{"formula": "21R-SiC", "case": "+4.5% shear strain between [1-100] and [0001]", "xc": "r2SCAN", "mean distance to the nearest neighbour [Å]": 1.872, "shortest distance from C to its first shell of neighbours [Å]": 1.869, "longest distance from C to its first shell of neighbours [Å]": 1.906}
{"formula": "Cu3NbS4", "sg": "I-42m, tetragonal", "case": "on the lattice of Cu3NbSe4", "xc": "r2SCAN", "mean distance to the nearest neighbour [Å]": 2.389, "mean distance from the S site to its 4 nearest neighbours [Å]": 2.420}